Computed values

crystal	symmetry	functional	result
sodium gold antimonide Na2AuSb	No. 63	r²SCAN+rVV10	calculated min. direct gap 0.56 eV; calculated Eg^SOC 0.35 eV
TlBSe4	No. 15	DFT-HSE06	calculated min. direct gap 2.20 eV; calculated Eg^SOC 1.83 eV; calculated min. direct gap (incl. SOC) 2.13 eV